The (100) surface of InGa₄P₅ (space group #119) (5.9 Å thick layer) was studied in HSE06, where its electron affinity χ equals 4.71 eV.
Within MS-B86bl, a (100) film of CaAl2Te4 (about 12 Å thick (on the ordered crystal's own axes), with S for the outermost Te) is found to have an electron affinity χ of 3.39 eV.
The (100) surface of Cs₂OsCl₅Br (space group #107) (7.3 Å thick layer) was studied in HSE12s, where its electron affinity χ equals 4.60 eV.
Within PBEsol, the (110) surface of Ca2BiF (space group P21/c) (10.6 Å film) is found to have an electron affinity χ of 3.08 eV.
Within HISS, the (11-20) surface of BaMoF6 (space group R-3m) (7.5 Å film) is found to have an electron affinity χ of 4.18 eV.
Within HSEsol, the (001) surface of FeAl₃ (space group #136) (15.7 Å thick layer) is found to have an electron affinity χ of 3.57 eV.
The (010) surface of ThTlTe2Br (space group P21/m) (8.9 Å film) was studied in r2SCAN+SOC, where its electron affinity χ equals 3.77 eV.
The (10-10) surface of Pb2SnS2Te (space group P-3m1) (11.1 Å film) was studied in SCAN+rVV10 (remark: doubtful: the cell's symmetry or starting geometry may have kept it from a lower structure), where its electron affinity χ equals 4.04 eV.
Within HISS, the (100) surface of AgZnVO₄ (space group #82) (10.1 Å thick layer) is found to have an electron affinity χ of 3.94 eV.
The (010) surface of InGa₂As₂Sb (space group #8) (6.3 Å thick layer) was studied in PBEsol, where its electron affinity χ equals 4.69 eV.
Within r2SCAN, the (100) surface of TlInF3 (space group I4/mmm) (8.6 Å film) is found to have an electron affinity χ of 2.95 eV.
Within rVV10, a two-dimensional crystal of ZnMoO₄ (space group #15) (1 ML) is found to have an electron affinity χ of 4.81 eV.
Within HLE16, the (100) surface of CaLa₂ThN₄ (space group #139) (5.1 Å thick layer) is found to have an electron affinity χ of 2.04 eV.
Within r2SCAN+rVV10, the (010) surface of Fe2P2O7 (space group C2/m) (11.9 Å film) (remark: doubtful: the cells may differ in a second way, such as a distortion that only some of them made, so their differences needn't come from the stated change) is found to have an electron affinity χ of 3.43 eV.
Within r2SCAN, the (11-20) surface of CaMg₂S₃ (space group #164) (9.4 Å thick layer) is found to have an electron affinity χ of 2.43 eV.
Within HSE06, the (100) surface of BeZn₂Te₃ (space group #44) (6.3 Å thick layer) is found to have an electron affinity χ of 3.51 eV.
The (100) surface of HPN₂ (space group #19) (9.3 Å thick layer) was studied in HSE06, where its electron affinity χ equals 3.19 eV.
Within r2SCAN, the (010) surface of NaC (space group #71) (8.1 Å thick layer) is found to have an electron affinity χ of 1.83 eV.
Within r2SCAN+D3(BJ), a two-dimensional crystal of HfZrS₂Se₂ (space group #8) (2L) (remark: doubtful) is found to have an electron affinity χ of 5.10 eV.
The (010) surface of LuBiO₄ (space group #15) (10.9 Å thick layer) was studied in HSE06, where its electron affinity χ equals 5.75 eV.
Within r2SCAN, the (11-20) surface of In₅N₃As₂ (space group #166) (5.2 Å thick layer) is found to have an electron affinity χ of 3.94 eV.
A two-dimensional crystal of ZrNCl was studied in PBEsol, where its electron affinity χ equals 4.69 eV.
A (010) film of PbS2 (about 10 Å thick) was studied in PBEsol+SOC, where its electron affinity χ equals 3.88 eV.
Within HISS, the (010) surface of SrNiF₄ (space group #36) (21.5 Å thick layer) (remark: not the ground state) is found to have an electron affinity χ of 1.59 eV.